Computed values

* Si (001) (2×1 phase, H-capped elsewhere), band of the antisymmetric C-H stretch of CH3 bonded to Si (2 modes per cell) at the reacting site after the step SiH3CH3(g) → SiH2CH3* + H* (at the two atoms of one dimer (bare Ge and bare Ge)), lateral cell size 2.4 nm²: GGA-PBEsol (remark: the product may have lower forms) harmonic band position averaged over modes with intensities as weights 3047 cm^-1